## PbZnSeTe (P3m1)
PET-OMAD-S (machine-learned potential) results
remark: without LO-TO splitting
highest Γ-point phonon frequency: 202 cm-1

## Y2PbTiO6 (R32)
DFT-PBEsol results
direction-averaged hole mass mh (harmonic mean): 4.364 mₑ